Compound & Symmetry & Theory & Heat of formation [eV per atom] \\
\hline
TiNb2Ru4Al & R-3m & DFT-PBEsol & -0.56 \\
KHg2F5 (potassium mercury fluoride) & #71 & DFT-r2SCAN & -1.95 \\